DFT results

VFr2Se2S (C2/m) by r2SCAN+rVV10 -> energy spacing of the two uppermost valence bands 0.88 eV